DFT results

BaCa$_{3}$Ti$_{4}$O$_{12}$ in No. 229 was studied in PBE0 (remark: doubtful: it includes the strain energy of another functional's geometry), where its energy of mixing from BaTiO3 and CaTiO3 in the Pm-3m structure equals 9.060 meV/atom.